Mn₅Ti₃ (space group Im-3m)
functional: optB88-vdW
density of states within about 0.4 eV of the Fermi energy: 0.967 states/eV per atom

Pd₃Ti₃Ge₂Si (space group P-62m)
functional: r2SCAN-L
remark: doubtful: the average over energy may be far from the value at the Fermi level itself, and can even change the other way
density of states within about 0.4 eV of the Fermi energy: 0.646 states/eV per atom

hexagonal close-packed Ru, vanadium substitutional, 6.25% V
functional: HSEsol
density of states within about 0.4 eV of the Fermi energy: 0.589 states/eV per atom

Co₃Rh₃Mo₂ (space group P-6m2), neutral Co-on-Mo antisite (site 2 of 2), 24-atom cell
functional: DFT (PBEsol)
density of states within about 0.4 eV of the Fermi energy: 0.903 states/eV per atom
spin polarization near the Fermi level: -10.54 %
total spin magnetic moment of the cell: 10.63 Bohr magnetons
maximum atom-resolved spin moment: 1.930 Bohr magnetons

D022 Pd₃Ta (space group I4/mmm)
functional: HLE17
density of states within about 0.4 eV of the Fermi energy: 0.512 states/eV per atom

Sr2Pd3Ge (space group R-3m), neutral Pd vacancy, 24-atom cell
functional: r2SCAN meta-GGA
density of states within about 0.4 eV of the Fermi energy: 0.386 states/eV per atom

BiAu₂In (space group Pm)
functional: HISS
density of states within about 0.4 eV of the Fermi energy: 0.323 states/eV per atom

Cu₄PtCo₃ (space group P2/m), neutral Cu-on-Pt antisite, 32-atom cell
functional: DFT (PBEsol)
density of states within about 0.4 eV of the Fermi energy: 0.944 states/eV per atom
spin polarization near the Fermi level: -59.97 %
total spin magnetic moment of the cell: 19.43 Bohr magnetons
maximum atom-resolved spin moment: 1.738 Bohr magnetons